| Compound | expt. | Theory | Remark | Result |
|---|---|---|---|---|
| P63/mmc Ti2AlC(0001) on P63/mmc Ti2GaC(0001) | - | r2SCAN+rVV10 | - | work of separation 4.97 J m⁻²; smallest cross-interface atomic separation 2.80 angstrom; contact potential difference 0.267 eV |
| Ca2Ga2O5 (010) with a Nb3Ge (110) overlayer | - | r2SCAN+rVV10 | this method failed a lab check: work of separation | work of separation 3.07 J m⁻² |
| rhombohedral Ga2O3 (0001) with a LiTl (111) overlayer | - | r2SCAN+rVV10 | this method failed a lab check: work of separation | work of separation 2.09 J m⁻² |
| Al(001) on Al2O3(100) (β-gallia structure) | Al on Al2O3: work of adhesion 0.95 J/m² (liquid metal, sessile drop) | r2SCAN+rVV10 | this method failed a lab check: a work of adhesion's change between two substrates | work of separation 0.310 J m⁻²; adhesion energy Wad (capped at twice the metal's surface energy) 0.308 J m⁻²; contact angle (CA) 138 deg |
| WO3 (001) with a Ca (100) overlayer | - | r2SCAN+rVV10 | this method failed a lab check: work of separation | work of separation 4.06 J m⁻² |
| rhombohedral InSe (0001) with a ZrGeO4 (001) overlayer | - | r2SCAN+rVV10 | - | work of separation 0.285 J m⁻²; smallest cross-interface atomic separation 3.20 angstrom; interfacial dipole shift 0.00921 eV |
| Pnma Ru2Si(001) on I4/mcm Zr2Si(101) | - | r2SCAN+rVV10 | - | work of separation 4.52 J m⁻²; smallest cross-interface atomic separation 2.37 angstrom; contact potential difference 1.36 eV |
| MoSe2 (0001) with a Ta2O5 (100) overlayer | - | r2SCAN+rVV10 | - | work of separation 0.432 J m⁻²; smallest cross-interface atomic separation 3.06 angstrom; interfacial dipole shift 0.331 eV |
| MgH2 (110) with a MoO3 (100) overlayer | - | r2SCAN+rVV10 | - | work of separation 0.222 J m⁻²; smallest cross-interface atomic separation 2.16 angstrom; interfacial dipole shift 0.0118 eV |
| YVO4 (100) with a Fe (110) overlayer | - | r2SCAN+rVV10 | this method failed a lab check: work of separation | work of separation 1.27 J m⁻² |
| t-HfO2 (101) with a SrAu2O4 (100) overlayer | - | r2SCAN+rVV10 | - | work of separation 2.21 J m⁻²; smallest cross-interface atomic separation 1.94 angstrom; interfacial dipole shift -0.496 eV |
| R-3m Bi3Se4(0001) on P63/mmc MoTe2(0001) | - | r2SCAN+rVV10 | this method failed a lab check: work of separation | work of separation 0.260 J m⁻² |
| P63/mmc Er(0001) on Fm-3m TaN(100) | - | r2SCAN+rVV10 | - | work of separation 3.13 J m⁻²; smallest cross-interface atomic separation 2.25 angstrom; contact potential difference 0.405 eV |
| Ta (110) deposited on YF3 (010) | - | r2SCAN+rVV10 | this method failed a lab check: a work of adhesion's change between two substrates | work of separation 0.720 J m⁻²; adhesion energy Wad (capped at twice the metal's surface energy) 0.723 J m⁻²; contact angle (CA) 138 deg |
| P63/mmc Tl(0001) on Fm-3m Al(111) | - | r2SCAN+rVV10 | - | work of separation 1.12 J m⁻²; smallest cross-interface atomic separation 2.89 angstrom; contact potential difference -0.515 eV |
| AlInAs2 (001) [zincblende (100)] with a CaGa4O7 (100) overlayer | - | r2SCAN+rVV10 | - | work of separation 0.953 J m⁻²; smallest cross-interface atomic separation 2.07 angstrom; interfacial dipole shift 1.12 eV |
| I-42d CuAlTe2(103) on R-3 CaSnF6(01-12) | - | r2SCAN+rVV10 | - | work of separation 0.645 J m⁻²; smallest cross-interface atomic separation 1.75 angstrom; interfacial dipole shift 1.15 eV |
| V (110) deposited on BaO-ended BaZrO3 (001) | - | r2SCAN+rVV10 | this method failed a lab check: a work of adhesion's change between two substrates | work of separation 1.31 J m⁻²; adhesion energy Wad (capped at twice the metal's surface energy) 1.31 J m⁻²; contact angle (CA) 124 deg |
| YH2 (111) with a DyH2 (111) overlayer | - | r2SCAN+rVV10 | - | work of separation 2.08 J m⁻²; smallest cross-interface atomic separation 2.24 angstrom; contact potential difference 0.0300 eV |
| Mg2GeO4 (110) with a HgCdTe2 (100) [zincblende (110)] overlayer | - | r2SCAN+rVV10 | - | work of separation 0.842 J m⁻²; smallest cross-interface atomic separation 2.20 angstrom; interfacial dipole shift 0.641 eV |
| Mo2GaC (0001) with an In (101) overlayer | - | r2SCAN+rVV10 | - | work of separation 3.24 J m⁻²; smallest cross-interface atomic separation 2.79 angstrom; contact potential difference -0.776 eV |
| La2O2Te (103) with an Al (110) overlayer | - | r2SCAN+rVV10 | this method failed a lab check: work of separation | work of separation 0.918 J m⁻² |
| LaOS (111) with an AlAs (110) overlayer | - | r2SCAN+rVV10 | - | work of separation 0.492 J m⁻²; smallest cross-interface atomic separation 2.31 angstrom; interfacial dipole shift 1.05 eV |
| NbGa3 (001) with an Al (100) overlayer | - | r2SCAN+rVV10 | - | work of separation 2.82 J m⁻²; smallest cross-interface atomic separation 2.58 angstrom; contact potential difference 0.00446 eV |